{"compound": "m-HfO2", "system": "niobium–lanthanum complex (Nb_Hf–La_Hf), charge +1, spin 1/2, about C1 symmetry, nucleus: Hf with 7 O at 2.02 to 2.50 Å, 2.5 Å from the atom with the most spin", "method": "DD-PBE0 on HSE06 geometries", "Voronoi atomic spin population ρ [electrons]": -0.013}
{"compound": "In atom dissolved interstitially in amorphous Ta50N32O18", "system": "geometry-optimized from the largest cavities, site average", "method": "r²SCAN", "remark": "this method missed its lab check; a learned potential made the glass; some hops don't start from their lowest state; single hops understate the barrier to diffusion", "minimum migration energy for one hop [eV]": 2.49, "solution energy at the easiest hop's saddle against bulk In [eV]": 4.27}
{"compound": "amorphous In-Zn-O with In:Zn = 2:1", "system": "O atom (bonded to 3 In and 1 Zn; 2.99 Å from the defect) at an O vacancy holding one H (charge -1; as H on metal; the missing O was bonded to 3 In; nearest metals In at 1.8 Å, In at 2.0 Å, In at 3.0 Å, In at 3.5 Å and Zn at 3.5 Å)", "method": "HSE06 on r²SCAN geometries", "remark": "such values missed their lab check; a learned potential made the glass; it may ionize in a larger cell; metals trap two of the electrons, and in HSE06 such forms are almost never as stable as charge +1; includes a lasting rearrangement of the glass", "C_Q (e²qQ/h) of ¹⁷O [MHz]": 2.57}
{"compound": "bare Ru(0001) surface", "system": "ordered monolayer of the amine C10H6F17N (R-NH2 → RNH2*, R = 1H,1H,2H,2H-perfluorodecyl), Γ = 2.65 molecules nm⁻², 1/cell", "method": "rev-vdW-DF2", "remark": "this kind of calculation missed its lab check", "height of the monolayer's topmost atom above that of the uncoated surface, excluding hydrogen atoms [angstrom]": 11.5}
{"compound": "monoclinic Ga2O3", "system": "germanium–beryllium complex (Ge_Ga–Be_Ga), most stable geometry for each charge state", "method": "HSE", "remark": "the supercell may bias an open shell's anisotropy; not checked against measurements", "lowest principal value of the elastic dipole tensor for q = +1, EF = E_VBM (positive = expansive) [eV]": -11.0, "intermediate principal value of the elastic dipole tensor (positive = expansive) for charge state +1, Fermi level at the VBM [eV]": -9.7, "maximum principal elastic dipole, charge +1, EF − E_VBM = 0 (positive for expansion) [eV]": -5.6}
{"compound": "otherwise hydrogen-covered germanium (110) surface", "system": "reaction PCl3(g) → PCl2* + Cl* (dissociative adsorption) at two bonded surface atoms (bare Ge and bare Ge), surface supercell of 1.36 nm²", "method": "HSE06-D3(BJ)//r²SCAN+rVV10", "remark": "r2SCAN+rVV10 missed its lab check on barriers; a lower path may exist", "forward reaction barrier from the adsorbed state [eV]": 0.57, "TS energy vs. separated reactants [eV]": -0.18, "reverse barrier [eV]": 2.31, "energetic span of the reaction path (largest rise from any state to a later one) [eV]": 0.57}
{"compound": "amorphous indium gallium zinc oxide with an atomic ratio of In:Ga:Zn = 1:3:2", "system": "Zn atom (bonded to 4 O; 3.63 Å from the defect) at an O vacancy (charge +2; the missing O was bonded to 1 In, 1 Ga and 2 Zn; nearest metals Ga at 2.0 Å, Zn at 2.1 Å, Zn at 2.5 Å, In at 2.7 Å and Ga at 3.5 Å)", "method": "r²SCAN", "remark": "not checked against measurements; a learned potential made the glass; includes a lasting rearrangement of the glass; without the cell's charged background, about 0.2 eV higher per unit of positive charge; with the core hole its sign may differ", "Zn 1s binding energy shift in the initial-state approximation, relative to the Zn mean in the pristine film [eV]": -0.70, "Zn 1s binding energy shift in the initial-state approximation, relative to the same atom without the defect [eV]": -0.24}
{"compound": "gas-phase dissociation Mg(EtCp)(NH2) → Mg(EtCp) + NH2", "method": "B2GP-PLYP-D3(BJ)//ωB97X-D3(BJ)", "remark": "not checked against measurements", "dissociation energy at 0 K [eV]": 3.55}
{"compound": "cubic Y2O3", "system": "zirconium–zirconium complex (Zr_Y–Zr_Y), charge 0, on the Y site with 6 O at 2.25 to 2.33 Å, atom: Zr with 6 O at 2.10 to 2.72 Å, part of the defect", "method": "r²SCAN", "Zr Bader charge q (ground state) [e]": 2.02}
{"compound": "H3PO4-promoted aqueous-phase hydrolysis of the Si-N linkage in the SiF3-N(CH3)2 cluster representing SiCN", "system": "3 added explicit waters, c(etchant) = 1 mol/L, along the associative path", "method": "ωB97M-V/C-PCM//B3LYP-D4", "remark": "this method missed its lab check; rough, as its top isn't a saddle; ωB97M-V's Si-N barriers are far below those from measured etch rates", "Gibbs energy of activation at 25 °C taken as the largest increase from the reactants or any preceding minimum [kJ mol⁻¹]": 63.6, "log10 of the pseudo-first-order Eyring rate constant per bond in s⁻¹ at 25 °C and 1 mol/L etchant": 1.6}
{"compound": "H transfer from adsorbed SiH3N(CH3)2 to the surface, leaving adsorbed SiH2N(CH3)2, on Si-terminated C54-TiSi2(111) already bearing 8.8 CH3 per square nanometer", "system": "A = 1.36 nm²", "method": "optB88-vdW//rev-vdW-DF2", "remark": "the same calculation in rev-vdW-DF2 missed its lab check on clean surfaces' barriers; the barrier may be far too high, as the path may not begin at the reactant's lowest pose; the surface itself rearranges; the layer rearranges into a higher form than its reference, and a lower one may exist; may include a further rebuilding of the surface; it binds differently on the clean surface", "TS energy shift, covered minus clean surface, gas-referenced [eV]": 1.74}
{"compound": "F out-diffusion at Si-terminated PtSi(011)", "system": "cell axes ordered b < a < c, 10.1 atoms/nm² of F (8 per cell), weakest-bound adatom, from the most stable site no deeper than 2.37 Å out to the most stable surface site, remaining adatoms on the surface", "method": "rev-vdW-DF2", "remark": "not checked against measurements; the layer reconstructs the surface, and other reconstructions may be lower; metastable, as a structure with a displaced host atom lies lower; a lower minimum on the inner side makes the barrier from there higher; the saddle leads to a state with a displaced host atom; the saddle leads to a state with another adatom moved; not the effective barrier, as the route passes a lower minimum that would trap the atom", "energy of the saddle point relative to the starting site, without zero-point energy [eV]": 0.13}
{"compound": "θ-Al2O3", "space_group": "C2/m, No. 12", "system": "hydrogen–nitrogen complex (H_i–N_O), charge +1, spin 1/2, on the O site with 3 Al at a mean 1.79 Å, about C1 symmetry, nucleus: Al with 5 O at 1.87 to 2.03 Å and 1 N at 1.91 Å, 1.91 Å from the atom with the most spin", "method": "HSE", "remark": "this charge is never the stable one", "aluminum-27 nuclear quadrupole coupling eQV_zz/h [MHz]": -6.69, "EFG asymmetry parameter η": 0.71, "Voronoi atomic spin population ρ [electrons]": -0.002, "atomic s spin population ρs (PAW sphere) [electrons]": -0.003, "spin-up minus spin-down p occupation in the atom's PAW sphere [electrons]": -0.004, "integrated d spin density inside the atomic PAW sphere [electrons]": 0.001}
{"compound": "fluorinated rutile SnO2(110), with 9.3 F per nm²", "system": "reaction Sn* + 4 F* + 2 C2H6(g) → Sn vacancy + SnF2(C2H5)2(g) + 2 HF(g) at a top Sn atom (originally bonded to 5 O and 1 F), 1.29 nm² cell", "method": "rev-vdW-DF2//r²SCAN+rVV10", "remark": "r2SCAN+rVV10 missed its lab check on which materials etch; sensitive to the slab's thickness", "overall reaction energy per atom removed [eV]": 5.58}
{"compound": "amorphous In-Ga oxide (In:Ga = 1:5)", "system": "O atom (bonded to 3 Ga; 3.62 Å from the defect) at an O vacancy holding one H (charge -1; as H on metal; the missing O was bonded to 1 In and 2 Ga; nearest metals Ga at 1.7 Å, In at 1.9 Å, Ga at 2.1 Å, Ga at 3.1 Å and Ga at 3.6 Å)", "method": "r²SCAN", "remark": "not checked against measurements; a learned potential made the glass; metals trap two of the electrons, and in HSE06 such forms are almost never as stable as charge +1; without the cell's charged background, about 0.2 eV higher per unit of positive charge; with the core hole its sign may differ", "O 1s binding energy shift in the initial-state approximation, relative to the O mean in the pristine film [eV]": -0.33, "O 1s binding energy shift in the initial-state approximation, relative to the same atom without the defect [eV]": -0.21}
{"compound": "α-quartz SiO2", "space_group": "P3_221, No. 154", "system": "sodium–germanium complex (Na_i–Ge_Si), N↑ − N↓ equivalent to 1 μB at q = 0 and 0 μB at q = -1, higher-lying local minimum at q = -1", "method": "HSE", "remark": "one charge is never the lowest (negative U); such energies were too low in their lab check", "Eem for electron capture at q = 0 (vertical, if radiative) [eV]": 0.56, "vertical optical transition energy for electron ionization at q = -1 [eV]": 4.21, "vertical photoluminescence energy for hole capture at charge -1 [eV]": 3.61, "optical ionization energy (vertical) for hole detrapping from charge 0 [eV]": 7.27}
{"compound": "the reaction Rh(acac)(CO)2* → Rh(CO)2* + acac* on Rh(211) precovered with 1.7 acac per nm²", "system": "1.78 nm² cell, acac: acetylacetonate", "method": "harmonic transition-state theory on r²SCAN+rVV10//rev-vdW-DF2", "remark": "the same calculation in rev-vdW-DF2 missed its lab check on clean surfaces' barriers; any barrier to entering the layer is left out; the slab's lower magnetic state isn't used; may be too fast, as any rise to the separated fragments isn't counted", "log10 of the reactive sticking probability at 300 °C, assuming no blocking by the layer": 0.0}
{"compound": "aqueous etching of the B–O linkage of the cluster B(OH)F-OSi(OH)3, modelling borosilicate glass, by OH⁻ and N(CH3)4⁺", "system": "associative route in 1 M pre-associated etchant with 3 extra explicit solvent waters", "method": "LC-ωPBE-D3(BJ)/SMD//B3LYP-D4", "remark": "this method missed its lab check", "Gibbs free energy of the reactant complex relative to the separated reactants at 25 °C [kJ mol⁻¹]": -29.0, "free energy of TS1 (B–O formation with H transfer) relative to the isolated reactants at 25 °C [kJ mol⁻¹]": -7.6, "ΔG of the adduct intermediate with respect to the separate reactants at 25 °C [kJ mol⁻¹]": -71.0, "G(TS2) − G(separated reactants) for the B–O bond-breaking step at 25 °C [kJ mol⁻¹]": -8.3, "Gibbs free energy of the product complex relative to the separated reactants at 25 °C [kJ mol⁻¹]": -38.0}
{"compound": "amorphous Ga-Zn-O with Ga:Zn = 2:1", "system": "O atom (bonded to 2 Ga and 1 Zn; 2.95 Å from the defect) at an O vacancy holding one H (charge -1; as H on metal; the missing O was bonded to 3 Ga; nearest metals Ga at 1.6 Å, Ga at 1.7 Å, Ga at 2.2 Å, Zn at 3.3 Å and Ga at 3.5 Å)", "method": "HSE06 on r²SCAN geometries", "remark": "such values missed their lab check; a learned potential made the glass; metals trap two of the electrons; the sign means little, as η is near 1", "C_Q (e²qQ/h) of ¹⁷O [MHz]": 5.76}
{"compound": "amorphous indium gallium zinc oxide with an atomic ratio of In:Ga:Zn = 4:1:1", "system": "In atom (bonded to 6 O; 3.95 Å from the defect) at an O vacancy with one H 2.5 Å away (charge -1; as H on metal; the missing O was bonded to 4 In; the metals nearest to the vacant site are In at 1.9 Å, In at 2.0 Å, In at 2.0 Å, In at 2.4 Å and In at 3.7 Å)", "method": "HSE06 on r²SCAN geometries", "remark": "such values missed their lab check, which had only other elements; a learned potential made the glass; the structure isn't a minimum in HSE06; it may ionize in a larger cell; metals trap two of the electrons, and in HSE06 such forms are almost never as stable as charge +1; includes a lasting rearrangement of the glass", "¹¹⁵In NMR quadrupolar coupling parameter C_Q [MHz]": 113}
{"compound": "amorphous Ga-Zn-O with Ga:Zn = 1:2", "system": "O atom (neighbours Zn at 1.86 Å (which has 2 O), Zn at 1.90 Å (4 O), Zn at 2.05 Å (4 O), Zn at 2.10 Å (4 O); 2.67 Å from the defect) at an O vacancy (charge 0; the missing O was bonded to 1 Ga and 3 Zn; nearest metals Zn at 1.4 Å, Ga at 1.7 Å, Zn at 2.5 Å, Zn at 2.7 Å and Zn at 2.8 Å), smeared by 1 eV, energy axis anchored to the peak position measured for ZnO", "method": "r²SCAN with a full core hole", "remark": "not checked against measurements; a learned potential made the glass", "O K-edge absorption cross section at the 1st of 2 peaks [Mb]": 1.03, "σ_abs at O K-edge peak 2 of 2 [Mb]": 0.95}
{"compound": "the product complex of the gas-phase ligand exchange RhCl3 + SiH(CH3)3 → RhHCl2 + SiCl(CH3)3", "system": "singlet", "method": "ωB97X-D3(BJ)", "remark": "a ground state's spin is unsure", "entropy change from the isolated reactants at 298 K and 1 bar [J/(mol K)]": -159.4}
{"compound": "ZrSiO4", "space_group": "I41/amd", "system": "La on Zr's site next to P on Si's site, in its lowest form at each charge", "method": "DD-r²SCAN", "remark": "the supercell may bias an open shell's anisotropy; not checked against measurements", "lowest principal value of the elastic dipole tensor for q = +1, EF = E_VBM (positive = expansive) [eV]": 23.0, "intermediate principal value of the elastic dipole tensor (positive = expansive) for charge state +1, Fermi level at the VBM [eV]": 25.1, "maximum principal elastic dipole, charge +1, EF − E_VBM = 0 (positive for expansion) [eV]": 25.8}
{"compound": "Be-doped tetragonal (P42/nmc) Hf0.5Zr0.5O2 with Be on 3.12% of cation sites and compensating vacancies on 1.56% of O sites", "system": "Zr16Hf15BeO63 SQS supercell, one configuration, matched to the polar phase's (001) plane at +2% biaxial strain, own lowest-energy orientation", "method": "GGA-PBEsol", "remark": "the same calculation in r2SCAN+rVV10 missed its lab check; the tetragonal cell is distorted, and is tetragonal only on average", "energy above the polar Pca2_1 film [meV per formula unit]": -26.5}
{"compound": "amorphous Ga-Zn oxide (Ga:Zn = 5:1)", "system": "Ga atom (bonded to 4 O; 2.03 Å from the defect) at an O vacancy (charge +2; the missing O was bonded to 3 Ga; nearest metals Ga at 2.0 Å, Ga at 2.2 Å, Ga at 2.2 Å, Ga at 3.1 Å and Ga at 3.6 Å)", "method": "r²SCAN", "remark": "not checked against measurements; a learned potential made the glass; without the cell's charged background, about 0.2 eV higher per unit of positive charge; with the core hole its sign may differ", "Ga 1s binding energy shift in the initial-state approximation, relative to the Ga mean in the pristine film [eV]": 0.20, "Ga 1s binding energy shift in the initial-state approximation, relative to the same atom without the defect [eV]": 0.48}
{"compound": "N diffusion along the coincidence interface of Mo(110) with TiN(001)", "system": "12:10 coincidence cell, rotation angle 26.2°, TiN strained by -1.9% and -4.1%", "method": "RPBE", "remark": "the same calculation in r2SCAN missed its lab check; an idealized interface", "Arrhenius activation energy for diffusion along [-111], including any point-defect formation term [eV]": 1.50, "Arrhenius activation energy for diffusion along [1-12], including any point-defect formation term [eV]": 1.55, "change in diffusion activation energy from bulk to boundary (direction of lowest activation energy) [eV]": 0.82, "difference between grain-boundary and bulk activation energies plus segregation energy (lowest-barrier direction) [eV]": -1.30}
{"compound": "aqueous cleavage of the In-O bond of In(OH)2(H2O)-OZn(OH)(H2O)2 (a cluster model of an oxide of In, Ga, Zn or Sn, such as IGZO or ITO) by HF with H3O⁺", "system": "3 more waters included explicitly, 1 mol dm⁻³ etchant with its components already associated, metal first takes up the new ligand", "method": "LC-ωPBE-D3(BJ)/SMD//B3LYP-D4", "remark": "this method missed its lab check; the change with temperature is unreliable; the metal has fewer neighbors than in many solids, so may react far more easily than its film; the metal may hold too few waters; ωB97M-V's barriers on metals are below measured ones; forms with a further bridge, which can be much lower, were left out", "lg(k/s⁻¹) per bond from Eyring theory at 80 °C and c(preassociated etchant) = 1 mol/L": 6.1}
{"compound": "amorphous In-Ga-O with In:Ga = 2:1", "system": "Ga atom (bonded to 4 O; 3.52 Å from the defect) at interstitial H (charge -1; as a hydroxyl; nearest metals Ga at 2.4 Å, In at 2.5 Å, In at 2.7 Å, In at 2.9 Å and In at 3.0 Å)", "method": "LAK on r²SCAN geometries", "remark": "such values missed their lab check; a learned potential made the glass; the structure isn't a minimum in HSE06; it may ionize in a larger cell; metals trap two of the electrons, and in HSE06 such forms are almost never as stable as charge +1", "C_Q (e²qQ/h) of ⁷¹Ga [MHz]": 16.1}
{"compound": "[TiF5(H2O)]¹⁻/²⁻ couple in aqueous solution", "method": "ωB97M-V/SMD//B3LYP-D4 with no outer waters and a literature proton hydration energy", "remark": "this method missed its lab check; the method's mean absolute error on like measurements is 0.49 V", "standard half-cell reduction potential versus SHE [V]": -0.91}
{"compound": "monoclinic (P21/c) ZrO2 with Ca on 6.25% of the cation sites and compensating vacancies on 3.12% of the O sites", "system": "clamped to the polar phase's (001) plane at 0% biaxial strain, in its own lowest orientation, one quasi-random Zr30Ca2O62 cell", "method": "HSE06 on r²SCAN+rVV10 geometries", "remark": "not checked against measurements; the polar phase is strongly distorted", "HOMO offset relative to the polar Pca2_1 film, with levels aligned at the anions [eV]": -0.09, "CBM relative to the polar Pca21 film's CBM, anion-aligned [eV]": -0.45}
{"compound": "reaction MoH2Cp2(g) + 2 SiH4(g) → MoSi2(s) + CpH(g) + 3/2 C2H4(g) + C2H2(g) + 3 H2(g)", "method": "rev-vdW-DF2", "remark": "this method missed its lab check, putting depositions too far uphill", "reaction energy (electronic) [eV]": 0.43, "free energy of reaction, ΔGr, at 200 °C and a partial pressure of 1 bar for each gas [eV]": -1.90, "free energy of reaction, ΔGr, at 300 °C and a partial pressure of 1 bar for each gas [eV]": -2.39, "free energy of reaction, ΔGr, at 400 °C and a partial pressure of 1 bar for each gas [eV]": -2.89}
{"compound": "Ta_4 cluster supported on a WS2 monolayer", "system": "best structure from the search, no reaction with the substrate", "method": "GGA-PBEsol", "remark": "the same calculation in r2SCAN+rVV10 missed its lab check; the intact adatom is only metastable; rests on an intact structure that is metastable against reacting with the surface", "energy gain per atom on clustering of isolated adatoms (positive if clustering is favorable) [eV]": 3.06, "detachment energy of one atom to an isolated adatom [eV]": 4.23}